First-principles data

DFT (PBE) gives orthorhombic K4Ag2AsP (space group No. 38) an average distance between P and its 2 nearest neighbours of 2.457 angstrom.